Crystal	Space group	System	Functional	Remark	Result
elementary step cyclo[C(CHCH3)CHCH(O)CHCHCH]* + O* -> cyclo[C(CHCH2)CHCH(O)CHCHCH]* + OH* on the Mo(111) surface	-	-	r2SCAN+rVV10//rev-vdW-DF2	the same calculation in rev-vdW-DF2 missed its lab check	activation energy Ea (reference: reactants adsorbed separately) 0.91 eV
Rh_4 cluster adsorbed on Ag(111)	-	lowest-lying isomer found, unreacted with the support	RPBE	the same calculation in r2SCAN+rVV10 missed its lab check	−E_form per atom of the adsorbed cluster, relative to isolated adatoms (positive = stable) 1.12 eV; detachment energy of one atom to an isolated adatom 1.66 eV; formation energy per metal atom (reference: bulk metal) 1.61 eV; average energy per atom needed to remove all atoms of the cluster from the surface to vacuum as free atoms 3.37 eV; energy cost of dividing into two surface-bound clusters with 2 and 2 atoms 1.90 eV
chd adsorbed on Rh(111) precovered with 1.9 acac per nm²	-	1.57 nm² cell, acac: acetylacetonate, chd: 1,3-cyclohexadiene	rev-vdW-DF2	this method missed its lab check on clean surfaces; the clean surface's cell may differ in width	ΔΔE_ads vs. clean surface (positive = weaker binding) 0.36 eV
beta-silicon nitride	-	O at an interstitial site (O_i), μ_tot(q = 0) = 0 μB, μ_tot(q = -1) = 1 μB	DD-r2SCAN	a lower electronic state was found; one charge is never the lowest (negative U); such values missed their lab check	E_opt (vertical), electron photoionization to the conduction band from charge -1 6.92 eV; E_abs for hole photoemission to the valence band from q = 0 (vertical) 6.94 eV
single P adatom on the Ir(111) surface	-	-	RPBE	the same calculation in r2SCAN+rVV10 missed its lab check on barriers	minimum activation energy for surface diffusion by hopping 0.498 eV
amorphous SiO2 with 4.1 OH groups/nm²	-	Al atom (in C3H7AlO; bonded to O, and to 3 O of the surface) of the adsorbed product of the step O-H* + O-AlMe(OiPr)* → (O)2Al(OiPr)* + CH4 (earlier: AlMe2(OiPr) monomer binds at O-H and loses Me as CH4), 0.69 nm⁻² coverage	r2SCAN ΔSCF on r2SCAN+rVV10 geometries	its lab check passed, but had no case like this; one small patch, and a learned potential made the glass; the surface is metastable, as it has a lower form; its calibration, in a metal, may not carry over; the product may have lower forms	binding energy Eb of the aluminum 2p3/2 level with respect to the vacuum level of the surface without adsorbates (calibrated to one measured line) 80.48 eV
capacitor at V = 0 (film: wurtzite AlN (0001), both electrodes: IrO2 (100) with O termination)	-	rutile IrO2 strained onto a monodomain film 8 cation planes thick	RPBE on r2SCAN+rVV10 geometries	the same calculation in HSE06 missed its lab check; an electrode reconstructed; an interface reacted	electron SBH at the interface on the tail side of the polarization vector 3.09 eV; Φn (P pointing toward the interface) 2.84 eV; Schottky barrier for holes ΦBp (P away from the contact) 1.24 eV; depth of the valence-band maximum below the electrode Fermi level (P toward the interface) 1.49 eV
solid Nb(C8H5F3NO)(OiPr)4 (C8H5F3NO has SMILES [O-]C(=Cc1ccccn1)C(F)(F)F)	-	molecular crystal, space group P21/c, 4 formula units per primitive cell	r2SCAN+rVV10//rev-vdW-DF2	the same calculation in rev-vdW-DF2 missed its lab check on differences between like compounds	sublimation energy excluding zero-point and thermal contributions 146.1 kJ mol⁻¹; heat of sublimation at 298 K (approximated as static energy − 2RT) 141.2 kJ mol⁻¹
α-Al2O3	R-3c	La on Al's site	DD-RSH-CAM	-	dNN(La–O) at q = +4 2.17 Å; La off-site displacement, q = +4 0.66 Å; dNN(La–O) at q = +2 2.15 Å; La off-site displacement, q = +2 0.54 Å; dNN(La–O) at q = +1 2.14 Å; La off-site displacement, q = +1 0.54 Å
gas-phase addition MoO2(acac)2 + SiH4 → MoH(O)(SiH3O)(acac)2	-	acac: acetylacetonate	PBE0-D3(BJ)//ωB97X-D3(BJ)	not checked against measurements	enthalpy change of the reaction at 298 K -12.3 kJ mol⁻¹
the second transition state in the aqueous cleavage of the Si-Ge bond of SiH(GeH3)F-GeH3 (a cluster model of SiGe) by OH⁻	-	3 further explicit waters, etchant at 1 mol/L, associative path; at this point: Si-Ge breaks	B3LYP-D4/C-PCM	-	d(Si–Ge) for the bond to the leaving group 3.019 Å; magnitude of the imaginary wavenumber 57 1/cm
*CoH(PF3)2 → *Co(PF3)2 + *H on the Co/Si-terminated CoSi(100) facet	-	-	r2SCAN+rVV10//rev-vdW-DF2	the same calculation in rev-vdW-DF2 missed its lab check; the slab's lower magnetic state isn't used	Ea from the adsorbed reactant 0.49 eV
the reaction CHOH* → COH* + H* on Ru(10-15)	-	-	rev-vdW-DF2	this method missed its lab check	Ea from the adsorbed reactant 0.34 eV
substitutional N on the O site in amorphous In-Ga-O (In:Ga = 1:2)	-	O site, d(Ga–O) = 1.81, 1.86 Å and d(In–O) = 2.06 Å in the defect-free cell	HSE06 (relaxed in HSE06)	a learned potential made the glass; not checked against measurements, and a related check on crystals missed; the RPA puts such levels lower in energy; one site in one model	trap depth Ec − Et (+/-) 0.98 eV
amorphous MgSiO3	-	reaction Si-O + H2O → Si-OH + H-O of one molecule with one Si-O bond, at one 1.71 Å bond picked for a low product, with the attacked Si bonded to 4 O, and the leaving O to 2 Si and 1 Mg at angles of 112° and 112° to the bond	rev-vdW-DF2 on r2SCAN+rVV10 geometries	barely checked against measurements; a learned potential made the glass; other bonds change too; probably about 0.2 eV too low, to judge by coupled cluster on molecules; the search is unsure in glasses with a metal; counted from a lower form of the glass	ETS (vs. free gas + empty glass) 2.00 eV
SiH3Cl adsorbate on the Si termination of TiSi(210) (axis convention b < c < a)	-	-	RPBE//rev-vdW-DF2	the same calculation in rev-vdW-DF2 missed its lab check	Ead (negative = bound) -0.52 eV; E_form (ref. SiH4(g), HCl(g), H2(g)) -1.20 eV
tungsten carbide	P-6m2, #187	unsupported nanowire of diameter 0.6 nm with its axis along [2-1-10], made, 8 atoms/cell, cell formula W4C4	PBEsol on rescaled r2SCAN geometries	-	N(EF) 0.681 states/(eV atom)
monoclinic hafnium oxide	-	Si-Cu pair (Si_Hf–Cu_i), energetically preferred configuration in each charge state	HSE06	not checked against measurements	Ω_rel for q = +1 with EF at the valence-band maximum -1.1 Å^3; relaxation volume in charge state +1 with the Fermi level at the conduction band minimum -1.0 Å^3; formation energy shift per percent of tensile biaxial (001) strain, q = +1, at EF = EV 184 meV/%; linear coefficient of E_f(ε) for uniaxial stress in the [100] direction, ε > 0 in tension, charge state +1, εF at the VBM 88 meV/%
SiO2 on the polar faces of 4H-SiC (model 3)	-	Si atom (bonded to 4 C at 1.83 to 1.89 Å; 1.8 Å from the defect's centre; 1.4 Å into the 4H-SiC from the interface at the C face (000-1) of 4H-SiC) at a C dangling bond (backed by three Si) (charge 0; spin moment 1 μB; 1.0 Å into the 4H-SiC from the interface at the C face (000-1) of 4H-SiC) in a stack	HSE06 ΔSCF	atoms' shifts narrowly missed their lab check; one small model of the interface; the mean of any spin-split line; the frozen core made Si's shifts 12% too large in test molecules	Si 2p binding energy shift with respect to the same atom without the defect -0.04 eV
O-terminated TiN(111) (1 ML of O on the sites of the next N layer, with H on one third of the O atoms)	-	C atom (in C2H8N, which has no bond to the surface; bonded to 3 H and N; one of 2 alike) of reacted HNMe2 (turned into C2H8N (with H from the slab, with no bond to the surface)), 1.08 nm⁻² coverage	r2SCAN ΔSCF on r2SCAN+rVV10 geometries	its lab check passed, but had no case like this; an idealized termination; other products may be lower; the hole is probably overscreened in this small cell; a charge-transfer final state, so the main line may lie higher	C 1s core-level binding energy (CLBE, Fermi-level reference, aligned to one measured peak) 287.87 eV
[Ta(H3SiO4)(OH)4(H2O)] (solvent: water)	-	distorted octahedral, singlet, ligand bound by 1 O, protonated at O ×3; ligand, in any protonation state: silicate	ωB97M-V/SMD//B3LYP-D4 with no outer waters	-	highest occupied molecular orbital (HOMO) energy -11.032 eV; LUMO eigenvalue (state may have diffuse character) 0.561 eV; implicit-solvent free energy of solvation -137.9 kJ mol⁻¹; total dipole moment 8.94 D
isolated Ba⁰–Bi⁰ atom pair	-	lowest state identified, spin-unrestricted SCF	scalar-relativistic r2SCAN	-	net unpaired electron count at an internuclear distance of 2.8 Å 1
amorphous HfO2 on amorphous SiO2 (model 2)	-	O atom (bonded to 2 Si at 1.59 to 1.65 Å with an angle of 161°; 0.8 Å into the amorphous SiO2 from the interface) in a stack	r2SCAN ΔSCF on HSE06 geometries	atoms' shifts narrowly missed their lab check; one small model of the interface; includes this model's interface dipole	ΔEB(O 1s) referenced to the average line position inside the a-HfO2 layer 1.52 eV
hydrogenated amorphous silicon carbide (a-SiC:H, 42 at.% H, Si40C44H60 cell)	-	reaction Si-Si + H2O → Si-OH + H-Si of one molecule with one Si-Si bond, at a single typical bond 2.31 Å long, where the attacked atom has 1 Si–H, 2 Si–C and 1 Si–Si bonds and the leaving atom has 2 Si–C and 2 Si–Si, its back-bonds at 103°, 113° and 114° to the reacting bond	transition-state theory on r2SCAN+rVV10	not checked against measurements; the glass is a bond-switching model; other bonds change too; no tunnelling or back reaction	log10 prefactor (s⁻¹, incl. ZPE term, 25 °C) 13.9; log₁₀ k (k in s⁻¹, from the reactant complex, 400 °C) -6.8; log10(r/s⁻¹) for the per-bond rate r at 400 °C and an equilibrium gas pressure of 1 bar -12.0; log10 prefactor (s⁻¹, incl. ZPE term, 400 °C) 12.7; log₁₀ k (k in s⁻¹, from the reactant complex, 900 °C) 1.2; log10(r/s⁻¹) for the per-bond rate r at 900 °C and an equilibrium gas pressure of 1 bar -4.5